First-principles data

* orthorhombic lanthanum copper oxide (La$_2$Cu$_2$O$_5$) (Pbam), biaxially strained by -0.8% in the (100) plane: PET-MAD-S 1.6 (machine-learned potential) ΔE vs. the undeformed cell 1.160 meV/atom, mean in-plane normal stress in the tension-positive convention -1.851 GPa
* orthorhombic ordered TiMo$_{0.5}$W$_{0.5}$Ag$_3$Al$_3$ (Fmmm), +1.2% uniaxial deformation along [010]: PET-OMAD-S (machine-learned potential) ΔE vs. the undeformed cell 0.605 meV/atom, tension-positive uniaxial stress 1.118 GPa
* tetragonal cerium bismuth telluride (CeBiTe) (P4/nmm), -4.5% biaxial strain parallel to (100), zero out-of-plane strain: MACE-MPA-0 (machine-learned potential) ΔE vs. the undeformed cell 43.63 meV/atom, mean in-plane normal stress in the tension-positive convention -5.390 GPa
* hexagonal tungsten mononitride (WN) (P6$_3$mc), biaxially strained by +1.6% in the (0001) plane: PET-OMAD-S (machine-learned potential) ΔE vs. the undeformed cell 8.003 meV/atom, mean in-plane normal stress in the tension-positive convention 7.466 GPa
* rhombohedral La-Rh-Ag-In compound La$_4$RhAg$_2$In (R$\bar{3}$m), biaxially strained by +2% in the (0001) plane: PET-OMAD-S (machine-learned potential) ΔE vs. the undeformed cell 6.526 meV/atom, mean in-plane normal stress in the tension-positive convention 1.962 GPa
* D019 Fe$_3$Ga, biaxially strained by -1.5% in the (0001) plane: CHGNet 0.3.0 (machine-learned potential) ΔE vs. the undeformed cell 3.213 meV/atom, mean in-plane normal stress in the tension-positive convention -2.870 GPa
* Na2SiSe3 (Cmc21), -0.5% biaxial strain in the (001) plane: PET-OMat-S+D3(BJ) (machine-learned potential) ΔE vs. the undeformed cell 0.289 meV/atom, mean in-plane normal stress in the tension-positive convention -0.338 GPa
* orthorhombic AlWTiHf$_2$N$_5$ (Imm2), +2% uniaxial deformation along [010], cell otherwise fixed: PET-OMat-S (machine-learned potential) ΔE vs. the undeformed cell 6.432 meV/atom, tension-positive uniaxial stress 9.506 GPa
* tetragonal Hf-Fe-Ir compound Hf$_3$FeIr$_2$ (P4/mmm), biaxially strained by -1.2% in the (001) plane: PET-OMat-S (machine-learned potential) ΔE vs. the undeformed cell 1.701 meV/atom, mean in-plane normal stress in the tension-positive convention -1.105 GPa
* rhombohedral SnGe$_3$Si$_{10}$ (R3m), biaxially strained by -2% in the (0001) plane: PET-OMat-S (machine-learned potential) ΔE vs. the undeformed cell 9.623 meV/atom, mean in-plane normal stress in the tension-positive convention -3.583 GPa
* chalcopyrite copper aluminum diselenide, +1% uniaxial deformation along [001], cell otherwise fixed: SevenNet-l3i5 (machine-learned potential) ΔE vs. the undeformed cell 0.614 meV/atom, tension-positive uniaxial stress 0.880 GPa
* trigonal Hg$_3$Zn$_3$Se$_4$Te$_2$ (P3m1), +3% biaxial strain parallel to (0001), zero out-of-plane strain: SOGGA ΔE vs. the undeformed cell 16.36 meV/atom, mean in-plane normal stress in the tension-positive convention 3.124 GPa
* cubic NaBa$_2$O$_6$At (Fm$\bar{3}$m), -3.6% uniaxial deformation along [001], cell otherwise fixed: PET-MAD-S 1.6 (machine-learned potential) ΔE vs. the undeformed cell 11.51 meV/atom, tension-positive uniaxial stress -7.277 GPa
* AgZn5 (Cmmm), -1.2% biaxial strain in the (001) plane: PET-OMat-S (machine-learned potential) ΔE vs. the undeformed cell 0.508 meV/atom, mean in-plane normal stress in the tension-positive convention -0.499 GPa
* tetragonal cobalt nickel phosphide (CoNiP) (P4/nmm), biaxially strained by +1.5% in the (100) plane: r2SCAN ΔE vs. the undeformed cell 5.167 meV/atom, mean in-plane normal stress in the tension-positive convention 5.266 GPa
* tetragonal nickel gallium phosphide (Ni$_5$GaP) (P4/mmm), biaxially strained by -2% in the (100) plane: PET-OMAD-S (machine-learned potential) ΔE vs. the undeformed cell 8.324 meV/atom, mean in-plane normal stress in the tension-positive convention -6.206 GPa